Calculated properties

YGe3 (space group #63) was studied in r2SCAN meta-GGA, where its formation enthalpy equals -0.5 eV atom⁻¹.

Hf2CTe (space group R3m) was studied in MACE-MPA-0 (machine-learned potential), where its K0 equals 155 GPa.

Within HSE06 hybrid DFT, KRbGd2Se2S2 (space group #10) (1/1 superlattice) is found to have a calculated E_gap of 2.5 eV.

In4TeS (space group #38) was studied in HSE12s, where its calculated E_gap equals 0.0 eV.

Within revTPSS, Sr2Ag4ZnGe3 (space group #115) (remark: doubtful: it includes the strain energy of another functional's geometry) is found to have a formation enthalpy of -0.3 eV atom⁻¹.

Within LC-ωPBE, KNaCu2TeSe (space group #156) (1/1 superlattice) is found to have a calculated E_gap of 5.6 eV.

Within DFT (PBEsol), Mg2La3Ga (space group #65) is found to have a formation enthalpy of -0.3 eV atom⁻¹.

Ta3Nb3Zn2 (space group #155) (1/1 superlattice) was studied in HSE06 hybrid DFT, where its calculated E_gap equals 0.0 eV.